* hydrogen–vacancy complex (one H in V_O) in low-density amorphous InGaZnO<sub>4</sub> with ρ = 5.24 g/cm³, charge -1, with H bonded to Zn at 1.65 Å, In at 2.08 Å, and 2.65 Å from the nearest O: r²SCAN (remark: a learned potential made the glass; this method's wavenumbers just missed their lab check) maximum harmonic vibrational wavenumber of H 1376 cm-1, Bader charge of the hydrogen atom -0.45 e